Within HSE06 ΔSCF on r2SCAN+rVV10 geometries, a surface O atom (bonded to Si, and to Hf of the adsorbate; 0.3 Å below the adsorbate-free surface's top heavy atom) beside the adsorbed product of the step O-Hf(C5H5)(NMe2)2* + NH3 → O-Hf(NH2)(NMe2)2* + CpH (earlier: HfCp(NMe2)3 binds at O-H and loses NMe2 as HNMe2) on α-cristobalite SiO2(101) slab with single (Q3) silanols at a coverage of 4.9 nm⁻² (surface concentration Γ = 0.61 nm⁻²) (remark: its lab check passed, but had no case like this; the product may have lower forms) is found to have an O 1s core-level binding energy (CLBE, from the surface's pre-adsorption vacuum level, aligned to one measured peak) of 536.42 eV and an O 1s core-level shift with respect to the substrate line of -1.53 eV.